With rVV10, we obtain for As4SO3 [P1] (remark: doubtful: the cell and its end members may not have kept one structure) an enthalpy of mixing ΔH_mix from the C2/m end members AsS and AsO of 34.79 meV atom⁻¹.